Computed values

When Pb4SSe2Te (Cm) is calculated with rev-vdW-DF2, the volume is 30 Å³/atom.
We ran HSE06@PBE on SnGeSi6 (P-42m) and found that its calculated widest gap near the Fermi level is 0.657 eV and its calculated gap between filled and empty levels is 0.657 eV.
When monoclinic PbGe₂SiO₈ (C2) is calculated with r2SCAN, the calculated widest gap near the Fermi level is 2.193 eV and the calculated gap between filled and empty levels is 2.120 eV.
When the (100) surface of AgNiIn (I4mm) (4.7 Å film) is calculated with RPBE (remark: doubtful), the density of states within about 0.2 eV of the Fermi level is 0.855 states/eV per atom.
We ran PBEsol on a neutral Zn vacancy (VZn) (site 2 of 2) in monoclinic Zn₂MgO₃ (C2/m) (24-site supercell) and found that its net spin moment of the cell is 1.966 μB and its largest spin moment on one atom is 0.118 μB.
We ran HSE06@PBE on a nanosheet of cadmium chloride (CdCl₂) and found that its ionization energy is 8.9 eV.
When orthorhombic Zn₂HgSeTe₂ (Imm2) is calculated with PET-MAD-S 1.6 (machine-learned potential) (remark: without LO-TO splitting), the highest zone-center phonon frequency is 195 cm-1.
We ran RPBE on monoclinic BaSeS₃ (001) (P2₁/m) (film thickness 6.8 Å) and found that its ionization energy is 4.9 eV.
We ran HSE06 on monoclinic ordered In₀.₅Ga₀.₅P (Cm) and found that its calculated widest gap near the Fermi level is 1.684 eV and its calculated gap between filled and empty levels is 1.684 eV. Measurements on In0.5Ga0.5P (phase not stated) find a band gap of 1.83 eV (p-type).
We ran optB88-vdW on a sheet of ScGe2SbSe5 (P3m1) (2 layers) (remark: doubtful) and found that its work function is 6.5 eV.
When monoclinic NbTaSc₂O₈ (C2) is calculated with PBE (remark: doubtful), the hole mass (harmonic mean over directions) is 2.586 m_e.
We ran LDA on neutral interstitial Se (Seᵢ) in antifluorite potassium selenide (24-atom simulation cell, Se-rich chemical potentials) and found that its formation energy is 0.6 eV.
We ran PBE on cubic palladium monosilicide (PdSi) (P2₁3) (remark: doubtful: the average over energy may be far from the value at the Fermi level itself, and can even change the other way) and found that its density of states within about 0.4 eV of the Fermi level is 0.386 states/eV per atom.
When a Ti substitutional on Sc (TiSc) in trigonal InScYN₃ (P3m1) (1-in-4 replacement) is calculated with PBEsol, the lattice constant a is 3.294 Å, the lattice constant c is 7.961 Å, the mean distance from the doped site to its 6 nearest neighbours is 2.202 Å and the change in volume per atom is -1.520 %.
We ran PBEsol on a Ge substitutional on As (GeAs) in ZB indium arsenide (1-in-16 replacement) and found that its lattice constant a is 6.079 Å, its mean distance from the doped site to its 4 nearest neighbours is 2.593 Å and its change in volume per atom is 0.032 %.
When monoclinic Bi₂Sb₂Se₃Te₃ (010) (Cm) (film thickness 4.2 Å) is calculated with PBE, the electron affinity is 3.5 eV.
We ran PET-OMAD-S (machine-learned potential) on NiAs-type CuSn (101̄0) (film thickness 7.1 Å) and found that its surface energy is 0.9 J/m2.
We ran PBE+rVV10L on hexagonal CuFeY₃ (P6₃/m) and found that its density of states within about 0.4 eV of the Fermi level is 1.083 states/eV per atom, its spin polarisation near the Fermi level is -11.31 % and its largest spin moment on one atom is 0.795 μB.
When monoclinic Hg₄Ca₃SrBa₂ (Pm) is calculated with PBEsol, the density is 6.230 g/cm³, the mean distance to the nearest neighbour is 3.260 Å, the lattice constant a is 8.642 Å, the lattice constant b is 4.351 Å, the lattice constant c is 9.109 Å and the β of the conventional cell is 90.94 °.
We ran LDA on monoclinic NiCoGeSi (010) (P2₁/m) (film thickness 4.9 Å) (remark: doubtful: it includes the strain energy of another functional's geometry) and found that its surface energy is 2.2 J/m2.
When rhombohedral ordered In₀.₄Al₀.₆Sb (R3m) is calculated with PBEsol, the lattice constant a is 4.454 Å and the lattice constant c is 54.55 Å.
When gamma′-AlCo₃ (111) (film thickness 8.1 Å) is calculated with PBEsol, the density of states within about 0.2 eV of the Fermi level is 1.343 states/eV per atom, the spin polarisation near the Fermi level is -75.45 % and the largest spin moment on one atom is 1.598 μB.
When Al4PAs2Sb (R3m) is calculated with AM05, the mean electron effective mass is 0.34 m_e.
When the (10-10) surface of Sc2InAl3N6 (P31m) (9.8 Å film) is calculated with PBEsol, the calculated band gap is 2.1 eV.
We ran PBE+D3 on the (001) surface of low cristobalite (silica) (film thickness 8.8 Å) (remark: doubtful: it includes the strain energy of another functional's geometry) and found that its surface energy is 2.0 J/m2. Measurements on SiO2 (phase not stated) find a mean surface energy of 0.287 J/m² (surface free energy in vacuo).
We ran PBEsol on a Cd substitutional on Al (CdAl) in trigonal Al₂GaInO₆ (P3̄m1) (1-in-8 replacement) and found that its lattice constant a is 3.205 Å, its lattice constant c is 11.92 Å, its mean distance from the doped site to its 5 nearest neighbours is 2.090 Å and its change in volume per atom is 3.331 %.
When trigonal CoSO (P3m1) is calculated with PBE+D3(BJ), the volume is 12 Å³/atom.
When monoclinic CdZnMg₆O₈ (Cm) is calculated with PBEsol, the mean distance from Zn to its 4 nearest neighbours is 1.996 Å and the mean distance from Cd to its 4 nearest neighbours is 2.161 Å.
When orthorhombic Al₈AuCuCo₂Mn₄ (Fmmm) is calculated with PBEsol, the density of states within about 0.4 eV of the Fermi level is 0.545 states/eV per atom, the spin polarisation near the Fermi level is -25.20 %, the largest spin moment on one atom is 2.179 μB and the energy of mixing from Mn2CoAuAl4 and Mn2CoCuAl4 in the Pmmm structure is -1.696 meV/atom.
We ran PBEsol on trigonal NiCoIrSi₆ (P3m1) and found that its lattice constant a is 3.852 Å, its lattice constant c is 9.489 Å, its density is 6.514 g/cm³, its mean distance to the nearest neighbour is 2.315 Å and its shortest distance between two atoms is 2.257 Å.
When tetragonal Ga₂InSb₃ (100) (I4̄m2) (film thickness 8.8 Å) is calculated with r²SCAN+rVV10 (remark: doubtful: it includes the strain energy of another functional's geometry), the surface energy is 0.6 J/m2.
When monoclinic Ta₂YLa₅O₁₄ (C2/m) is calculated with HSE06@PBE, the calculated band gap is 5.2 eV.